Computed values

When MoCl5 adsorbed on a full inhibitor layer of acetylacetone (enol) (bound by Hacac + NH2* → C5H7O2* + NH3; 3.4 per nm²) on amorphous Si3N4, surface groups: 4.3 NH2/nm² + 4.3 NH/nm² (1.16 nm² surface unit cell) is calculated with transition-state theory on HSE06-D3(BJ)//r2SCAN+rVV10 (remark: not checked against measurements; one patch of a glass that a learned potential made; the slab has a lower form; with estimated vibrations), the Arrhenius activation energy of molecular desorption (400 °C) is 1.41 eV, the log10 of the rate constant of molecular desorption in s⁻¹ (250 °C) is 5.5, the log10 of the rate constant of molecular desorption in s⁻¹ (400 °C) is 8.5 and the log10 of the rate constant of molecular desorption in s⁻¹ (550 °C) is 10.4.
When tetrakis(ethylmethylamido)hafnium adsorbed on bare a-Al2O3 (1.11 nm² surface unit cell) is calculated with transition-state theory on optB88-vdW//r2SCAN+rVV10 (remark: not checked against measurements; crowded by its periodic images; includes a rearrangement of the surface; one patch of a glass that a learned potential made), the Arrhenius activation energy of molecular desorption (250 °C) is 4.39 eV, the log10 of the rate constant of molecular desorption in s⁻¹ (150 °C) is -28.0, the log10 of the rate constant of molecular desorption in s⁻¹ (250 °C) is -18.0, the log10 of the rate constant of molecular desorption in s⁻¹ (350 °C) is -11.2 and the log10 of the rate constant of molecular desorption in s⁻¹ (450 °C) is -6.3.
When bis(ethylcyclopentadienyl)ruthenium adsorbed on a full inhibitor layer of methanesulfonic acid (bound by MeSO3H → CH3SO3* + ½ H2; 5.7 per nm²) on bare Ru(0001) slab (1.57 nm² surface unit cell) is calculated with transition-state theory on rev-vdW-DF2//r2SCAN+rVV10 (remark: not checked against measurements; the reference layer relaxed to a lower form; with estimated vibrations), the Arrhenius activation energy of molecular desorption (250 °C) is 0.57 eV, the log10 of the rate constant of molecular desorption in s⁻¹ (150 °C) is 11.4 and the log10 of the rate constant of molecular desorption in s⁻¹ (250 °C) is 12.8.
When H2 adsorbed on amorphous SiO2 with 4.1 OH per nm², carrying the product of O-H* + Mo(PhEt)2 → O-Mo(PhEt)(PhEt·H)* (1.45 nm² surface unit cell) is calculated with transition-state theory on HSE06-D3(BJ)//r2SCAN+rVV10 (remark: not checked against measurements; one patch of a glass that a learned potential made; the precursor's own reaction is doubtful; the slab has a lower form), the Arrhenius activation energy of molecular desorption (250 °C) is 0.01 eV, the log10 of the rate constant of molecular desorption in s⁻¹ (150 °C) is 12.7, the log10 of the rate constant of molecular desorption in s⁻¹ (250 °C) is 12.8, the log10 of the rate constant of molecular desorption in s⁻¹ (350 °C) is 12.8 and the log10 of the rate constant of molecular desorption in s⁻¹ (450 °C) is 12.7.
We ran transition-state theory on optB88-vdW//r2SCAN+rVV10 on pyrrole adsorbed on bare Cu(111) slab (0.88 nm² surface unit cell) (remark: not checked against measurements) and found that its Arrhenius activation energy of molecular desorption (250 °C) is 0.60 eV, its log10 of the rate constant of molecular desorption in s⁻¹ (150 °C) is 8.7, its log10 of the rate constant of molecular desorption in s⁻¹ (250 °C) is 10.1, its log10 of the rate constant of molecular desorption in s⁻¹ (350 °C) is 11.1 and its log10 of the rate constant of molecular desorption in s⁻¹ (450 °C) is 11.7.
When (cyclopentadienyl)tris(dimethylamido)hafnium adsorbed on a full inhibitor layer of CF3COOH (bound by CF3COOH + OH* → C2O2F3* + H2O; 4.2 per nm²) on a-HfO2 with an OH site density of 6.7 sites/nm² (1.19 nm² surface unit cell) is calculated with transition-state theory on r2SCAN+rVV10 (remark: not checked against measurements; one patch of a glass that a learned potential made; with estimated vibrations), the Arrhenius activation energy of molecular desorption (250 °C) is 0.65 eV, the log10 of the prefactor of molecular desorption in s⁻¹ (250 °C) is 19.1, the log10 of the rate constant of molecular desorption in s⁻¹ (150 °C) is 11.4 and the log10 of the rate constant of molecular desorption in s⁻¹ (250 °C) is 12.9.
When tricarbonyl(trimethylenemethane)ruthenium adsorbed on a-Ta2O5 with an OH site density of 4.7 sites/nm² (1.27 nm² surface unit cell) is calculated with transition-state theory on optB88-vdW//r2SCAN+rVV10 (remark: not checked against measurements; one patch of a glass that a learned potential made; the slab has a lower form), the Arrhenius activation energy of molecular desorption (250 °C) is 0.95 eV, the log10 of the rate constant of molecular desorption in s⁻¹ (150 °C) is 6.1, the log10 of the rate constant of molecular desorption in s⁻¹ (250 °C) is 8.3, the log10 of the rate constant of molecular desorption in s⁻¹ (350 °C) is 9.8 and the log10 of the rate constant of molecular desorption in s⁻¹ (450 °C) is 10.8.
We ran transition-state theory on optB88-vdW//r2SCAN+rVV10 on tricarbonyl(cycloheptatriene)molybdenum adsorbed on TiN(111), with a full layer of O in the places of the next N, and H on one O in three (0.93 nm² cell) (remark: not checked against measurements) and found that its Arrhenius activation energy of molecular desorption (250 °C) is 0.95 eV, its log10 of the rate constant of molecular desorption in s⁻¹ (150 °C) is 7.0, its log10 of the rate constant of molecular desorption in s⁻¹ (250 °C) is 9.1, its log10 of the rate constant of molecular desorption in s⁻¹ (350 °C) is 10.6 and its log10 of the rate constant of molecular desorption in s⁻¹ (450 °C) is 11.6.
We ran transition-state theory on optB88-vdW//r2SCAN+rVV10 on MoCl5 adsorbed on a full inhibitor layer of butylamine (bound by BuNH2 → C4H10N* + ½ H2; 5.9 per nm²) on bare Mo(110) slab (1.54 nm² surface unit cell) (remark: not checked against measurements; each molecule is taken to wait as the bound ion; it binds more strongly between the inhibitors; the adsorbed precursor is ionized, so this holds only at about one per cell; with estimated vibrations) and found that its Arrhenius activation energy of molecular desorption (400 °C) is 1.41 eV, its log10 of the rate constant of molecular desorption in s⁻¹ (250 °C) is 3.2, its log10 of the rate constant of molecular desorption in s⁻¹ (400 °C) is 6.3 and its log10 of the rate constant of molecular desorption in s⁻¹ (550 °C) is 8.2.
We ran transition-state theory on rev-vdW-DF2//r2SCAN+rVV10 on (cyclopentadienyl)tris(dimethylamido)hafnium adsorbed on a full inhibitor layer of benzotriazole (bound by benzotriazole → C6H5N3*; 2.0 per nm²), less one molecule per cell, on bare W(110) slab (1.48 nm² surface unit cell) (remark: not checked against measurements; with estimated vibrations) and found that its Arrhenius activation energy of molecular desorption (250 °C) is 2.13 eV, its log10 of the rate constant of molecular desorption in s⁻¹ (150 °C) is -1.4, its log10 of the rate constant of molecular desorption in s⁻¹ (250 °C) is 3.5 and its log10 of the rate constant of molecular desorption in s⁻¹ (350 °C) is 6.7.
We ran transition-state theory on ωB97M-V//r2SCAN+rVV10 on (dimethylamino)trimethylsilane adsorbed on a-TiO2 with an OH site density of 4.1 sites/nm² (1.46 nm² surface unit cell) (remark: not checked against measurements; one patch of a glass that a learned potential made) and found that its Arrhenius activation energy of molecular desorption (250 °C) is 1.15 eV, its log10 of the rate constant of molecular desorption in s⁻¹ (150 °C) is 5.4, its log10 of the rate constant of molecular desorption in s⁻¹ (250 °C) is 8.1, its log10 of the rate constant of molecular desorption in s⁻¹ (350 °C) is 9.8 and its log10 of the rate constant of molecular desorption in s⁻¹ (450 °C) is 11.1.
We ran transition-state theory on optB88-vdW//r2SCAN+rVV10 on SiH4 adsorbed on Ge(100)-(2×1), with one H on each dimer atom (1.28 nm² cell) (remark: not checked against measurements) and found that its Arrhenius activation energy of molecular desorption (250 °C) is 0.15 eV, its log10 of the rate constant of molecular desorption in s⁻¹ (150 °C) is 12.0, its log10 of the rate constant of molecular desorption in s⁻¹ (250 °C) is 12.3, its log10 of the rate constant of molecular desorption in s⁻¹ (350 °C) is 12.6 and its log10 of the rate constant of molecular desorption in s⁻¹ (450 °C) is 12.7.